Computed values

AgGa5Se8 [I-4] / r2SCAN+rVV10 / formation energy: -0.64 eV/atom
TcSi2 [I4/mmm] / r2SCAN / formation energy: -0.35 eV/atom
PdGa20Sn4O40 [C2/m] / r2SCANh / formation energy: -1.98 eV/atom
NbV2O6 [P2_1] / r2SCAN / formation energy: -2.78 eV/atom
LaBiO [P4/nmm] / r2SCAN+rVV10 / formation energy: -2.44 eV/atom
CsSc20S22 [Pmm2] / r2SCAN+rVV10 / formation energy: -2.15 eV/atom
PbCu2O2 [C2/c] / r2SCAN / formation energy: -0.79 eV/atom
Mg3WN4 [I-43m] / r2SCAN / formation energy: -1.00 eV/atom
Ca16NiS15 [Im-3m] / r2SCAN / formation energy: -2.27 eV/atom
Mg4Pd5Sb4 [P-4m2] / r2SCAN+rVV10 / formation energy: -0.63 eV/atom
Nd2SmPa3O12 [P-3m1] / r2SCAN / formation energy: -3.97 eV/atom
Ir2ZnGe [Fm-3m] / PBEsol / formation energy: -0.20 eV/atom
Ti4PtAuC3 [P2_1/m] / r2SCAN / formation energy: -0.86 eV/atom
Ni2Cd3Si [Fd-3m] / r2SCAN / formation energy: -0.18 eV/atom
KTaMoO6 [Pnma] / HSE06 / formation energy: -2.41 eV/atom
Fe2Ti3O8 [P4_32_12] / r2SCAN+U / formation energy: -2.73 eV/atom
(H3O)Ti2O3(HF)F3·2H2O [P2_1], no spin / r2SCAN+rVV10 / formation energy: -2.02 eV/atom
Ni6Hg2Cd2Zn3Al2 [Cmmm] / r2SCAN / formation energy: -0.27 eV/atom
Cs7TlSbTe4F23 [P1] / r2SCAN+rVV10 / formation energy: -2.52 eV/atom
α-Mg2SiO4 / HSE06 / formation energy: -2.93 eV/atom; vs measured: formation enthalpy -2173 kJ/mol (forsterite, 298.15 K)
PbFe7(SO4)8(OH)7·H2O [P1] / r2SCAN+U+rVV10 / formation energy: -1.50 eV/atom
Sr3Bi2O6 [R-3] / r2SCAN / formation energy: -2.23 eV/atom
Sc2Ge [Pnma] / r2SCAN / formation energy: -0.74 eV/atom
ScBO3 [C2/c] / HSE06 / formation energy: -3.16 eV/atom